crystal  symmetry  theory  result
Sr2Pd4In3Ge  P-4m2  r²SCAN  nearest neighbours (Pd–Ge) 2.63 Å; nearest neighbours (Pd–In) 2.63 Å; nearest neighbours (Sr–Pd) 3.45 Å
YbMo6Se8  R-3  r²SCAN  nearest neighbours (Mo–Se) 2.52 Å; nearest neighbours (Yb–Se) 2.82 Å
Ba2InGaSe5  Cmc21  r²SCAN+rVV10  nearest neighbours (Ga–Se) 2.37 Å; nearest neighbours (In–Se) 2.60 Å; nearest neighbours (Ba–Se) 3.22 Å
NiRu3As8  P2/m  r²SCAN  nearest neighbours (Ni–As) 2.39 Å; nearest neighbours (Ru–As) 2.44 Å
Sr3Au4Al2  C2/m  r²SCAN  nearest neighbours (Au–Al) 2.58 Å; nearest neighbours (Sr–Au) 3.14 Å
Hf2TiFe  Imm2  r²SCAN  nearest neighbours (Ti–Fe) 2.49 Å; nearest neighbours (Hf–Fe) 2.67 Å
ZrFeIrAl  F-43m  r²SCAN  nearest neighbours (Fe–Al) 2.68 Å; nearest neighbours (Ir–Al) 2.68 Å; nearest neighbours (Zr–Fe) 2.68 Å
Na2Sn3I8  C2/m  r²SCAN+rVV10  nearest neighbours (Sn–I) 3.08 Å; nearest neighbours (Na–I) 3.12 Å
Y2NbCo2  Immm  r²SCAN  nearest neighbours (Co–Co) 2.36 Å; nearest neighbours (Nb–Co) 2.48 Å; nearest neighbours (Y–Co) 2.95 Å
NbPdSn  P63/mmc  r²SCAN  nearest neighbours (Pd–Sn) 2.65 Å; nearest neighbours (Nb–Nb) 2.93 Å
NaAgV2O4F4  P2/c  r²SCAN  nearest neighbours (V–O) 1.61 Å; nearest neighbours (V–F) 1.84 Å; nearest neighbours (Na–F) 2.22 Å; nearest neighbours (Ag–O) 2.31 Å
Mo2Rh5Ir  Amm2  r²SCAN  nearest neighbours (Mo–Rh) 2.67 Å; nearest neighbours (Rh–Rh) 2.68 Å; nearest neighbours (Mo–Ir) 2.69 Å
BaPt2Cu  R3m  r²SCAN  nearest neighbours (Pt–Pt) 2.60 Å; nearest neighbours (Pt–Cu) 2.61 Å; nearest neighbours (Ba–Cu) 2.94 Å
Hf2V3Co  R-3m  r²SCAN  nearest neighbours (V–Co) 2.53 Å; nearest neighbours (Hf–V) 2.96 Å
BaSrSb  F-43m  r²SCAN+rVV10  nearest neighbours (Ba–Sb) 3.47 Å; nearest neighbours (Sr–Sb) 3.47 Å
Ba3CePu2O9  P-3m1  r²SCAN+U  nearest neighbours (Pu–O) 2.21 Å; nearest neighbours (Ce–O) 2.22 Å; nearest neighbours (Ba–O) 3.08 Å
TbSb2  Cmce  r²SCAN+rVV10  nearest neighbours (Sb–Sb) 2.83 Å; nearest neighbours (Tb–Sb) 3.09 Å
Ti4CoGe  P4/mcc  r²SCAN  nearest neighbours (Ti–Co) 2.52 Å; nearest neighbours (Ge–Ge) 2.56 Å
PdCuSn2  P-3m1  r²SCAN  nearest neighbours (Pd–Cu) 2.66 Å; nearest neighbours (Cu–Sn) 2.69 Å
SrCa  P4/nmm  r²SCAN  nearest neighbours (Ca–Ca) 3.88 Å; nearest neighbours (Sr–Ca) 4.10 Å
CuMnTe3  P-1  r²SCAN+rVV10  nearest neighbours (Cu–Te) 2.51 Å; nearest neighbours (Mn–Te) 2.71 Å
Sr2Mg3In4  Cmce  r²SCAN  nearest neighbours (Mg–In) 2.95 Å; nearest neighbours (Sr–In) 3.47 Å
CaAl2Te4  I422  r²SCAN+rVV10  nearest neighbours (Al–Te) 2.63 Å; nearest neighbours (Ca–Te) 3.42 Å
YPd3In2  Pnma  r²SCAN  nearest neighbours (Pd–In) 2.71 Å; nearest neighbours (Y–Pd) 2.89 Å
Cr2TiO8  C2/c  r²SCAN+rVV10  nearest neighbours (Cr–O) 1.57 Å; nearest neighbours (Ti–O) 1.85 Å
LiHoAuAl  F-43m  r²SCAN  nearest neighbours (Ho–Au) 2.87 Å; nearest neighbours (Li–Al) 2.87 Å
CeUVO6  P-31c  r²SCAN+U  nearest neighbours (V–O) 2.02 Å; nearest neighbours (U–O) 2.09 Å; nearest neighbours (Ce–O) 2.42 Å
Ba3Rh4Ge4  I-43m  r²SCAN  nearest neighbours (Rh–Ge) 2.51 Å; nearest neighbours (Ba–Ge) 3.23 Å
LaPt6Ga4  P-6m2  r²SCAN  nearest neighbours (Pt–Ga) 2.52 Å; nearest neighbours (La–Pt) 3.20 Å
La8CoNiRh2  Cmmm  r²SCAN  nearest neighbours (La–Co) 2.68 Å; nearest neighbours (La–Ni) 2.77 Å; nearest neighbours (La–Rh) 2.80 Å
Tl2Ba2O5  Pnma  r²SCAN  nearest neighbours (Tl–O) 2.07 Å; nearest neighbours (Ba–O) 2.65 Å
HfFePt2  I4/mmm  r²SCAN  nearest neighbours (Fe–Pt) 2.80 Å; nearest neighbours (Hf–Pt) 2.80 Å